DFT results

With DFT-HSE06, we obtain for Mg3NiO4 (Pm-3m) a theoretical band gap of 5.09 eV.
With DFT-HSE06, we obtain for SeTe8 (C2) a theoretical band gap of 0.70 eV.
With DFT-HSE06, we obtain for CuF2 (Pna2_1) a theoretical band gap of 4.48 eV.
With DFT-r2SCAN, we obtain for TiNbAs (P4/nmm) a theoretical band gap of 0.00 eV.
With DFT-PBE, we obtain for Ga6Np (P4/nbm) a theoretical band gap of 0.00 eV.
With DFT-HSE06, we obtain for BDyS3 (P6_3/m) (remark: 4f levels left out) a theoretical band gap of 2.82 eV.
With DD-r²SCANH with spin-orbit coupling, we obtain for Cd2InLiTe4 (I-42m) a theoretical band gap of 2.07 eV.
With DFT-HSE06, we obtain for Rb3S2Se (P31m) a theoretical band gap of 2.27 eV.